First-principles data

silver replacing aluminum at a Σ5 (310)[001] symmetrical tilt boundary in CsCl-structured NiAl, solute coverage of 3.86 nm⁻² / PBEsol + Landauer transport (remark: the same calculation in r2SCAN missed its lab check on pure metals' clean boundaries; the solute changed the boundary's structure; may not be converged) / increase in resistance-area product over the clean boundary: 0.113 fΩ m² / specific resistance: 0.669 fΩ m² / mean electron reflectance: 40.2 % / ballistic Landauer conductance per unit area: 0.6015 ×10¹⁵ S/m²
InGaZnO4 in a low-density amorphous state at 5.53 g/cm³, O atom (bonded to 2 In and 1 Ga; 2.95 Å from the defect) at interstitial H (charge +1; as a hydroxyl; nearest metals Zn at 2.3 Å, Ga at 2.5 Å, In at 2.6 Å, Zn at 2.8 Å and In at 2.9 Å) / r²SCAN (remark: not checked against measurements; a learned potential made the glass; without the cell's charged background, about 0.2 eV higher per unit of positive charge; with the core hole its sign may differ) / O 1s BE shift (initial state only) vs. mean O BE of the defect-free film: 0.44 eV / O 1s binding energy shift in the initial-state approximation, relative to the same atom without the defect: 0.26 eV
SiCl2CH3* → SiClCH3* + Cl* on Cu(111) / optB88-vdW//rev-vdW-DF2 (remark: not checked against measurements) / energy of reaction with all species adsorbed separately: 0.09 eV
Ta in place of one Si atom 0.6 Å below the Co/Si-terminated CoSi(100) surface / r2SCAN+rVV10 on rescaled rev-vdW-DF2 geometries (remark: the same calculation in rev-vdW-DF2 missed its lab check on pure metals; the slab may have a lower magnetic state; the clean slab may be magnetic) / E_sub (Ta replacing Si, solid Ta and Si as references): 0.93 eV
bare Ru(0001), surface Ru atom (bonded to 9 Ru, and to Cl of the adsorbate; level with the adsorbate-free surface's top heavy atom; one of 9 alike) beside the adsorbed product of the step MoCl5 → MoCl4* + Cl*, coverage 0.99 per nm² / r2SCAN+rVV10 (remark: the product may have lower forms) / smallest bonded Ru–Ru distance: 2.56 Å / upper end of the Ru–Ru bond-length range: 2.72 Å / Ru–Cl(ads) bond length: 2.49 Å
amorphous SiO2 with 4.1 OH/nm², band of the C-C stretch of CH3 bonded to C (mixed with the wag of CH2 bonded to C and Si; one mode per cell) at the reacting site after the step O-H* + Si(nPr)Cl3 → O-Si(nPr)Cl2* + HCl, 1.5 nm² per periodic cell / r2SCAN+rVV10 (remark: one small patch, and a learned potential made the glass; the product may have lower forms) / ⟨d⟩ of the stretching bonds: 1.523 Å / Cartesian spring constant between the bonded atoms along the internuclear axis: 18.4 eV/Å² / assigned motion's contribution to the vibrational band: 57 %
Nb cluster with 3 atoms on H-covered Si(111), at one H per top Si atom, best structure found, including reacted configurations / rev-vdW-DF2 (remark: the same calculation in r2SCAN+rVV10 missed its lab check; it reacts with the surface, and a lower structure may well be missing; the program warned about an electronic state) / average energy per atom needed to remove all atoms of the cluster from the surface to vacuum as free atoms: 5.75 eV
H-capped Si0.5Ge0.5(100)-(2×1) (one H per dimer atom) after uptake of 2.4 HCl per nm², 1.23 nm² slab cell / r2SCAN+rVV10 (remark: a rebuilt layer, which a real surface needn't reach; from a provisional projection; one random arrangement of the alloy) / average ICOHP of uncleaved silicon–germanium back bonds before the surface is modified (raised surface Si with 3 added Cl attached): -4.98 eV / mean ICOHP of unbroken Si–Ge backbonds after surface modification (lifted surface Si bound to 3 added Cl): -5.73 eV
amorphous Ga2O3, Ga atom (bonded to 4 O; 2.69 Å from the defect) at an O vacancy (charge +2; the missing O was bonded to 3 Ga; nearest metals Ga at 2.1 Å, Ga at 2.1 Å, Ga at 2.3 Å, Ga at 2.7 Å and Ga at 3.1 Å) / LAK on r2SCAN geometries (remark: such values missed their lab check; a learned potential made the glass) / ⁷¹Ga quadrupole coupling constant (C_Q): 14.6 MHz
a-InGaZnO (In:Ga:Zn = 2:1:1), In atom (bonded to 5 O; 2.65 Å from the defect) at interstitial H (charge +1; as a hydroxyl; nearest metals In at 2.6 Å, In at 2.7 Å, In at 2.7 Å, Zn at 2.8 Å and Ga at 3.2 Å) / LAK on r2SCAN geometries (remark: such values missed their lab check, which had only other elements; a learned potential made the glass) / ¹¹⁵In quadrupolar coupling constant C_Q: -100 MHz
polar orthorhombic (Pca21) HfO2 with Al on 3.12% of the cation sites and F on 1.56% of the anion sites, cell relaxed to zero stress, single Hf31AlO63F SQS, lowest-energy polarization inversion path found with no imposed uniformity, 32 f.u. / r²SCAN (remark: not checked against measurements) / ΔE_sw (switching barrier): 69.3 meV per formula unit
W at the Σ5 (310)[001] symmetric tilt grain boundary in bcc Mo, solute coverage of 1.27 nm⁻² / r²SCAN (remark: this method missed its lab check; the solute's site lies off the boundary plane) / segregation energy at the most stable site, relative to the most stable site in bulk Mo (negative = bound): 0.02 eV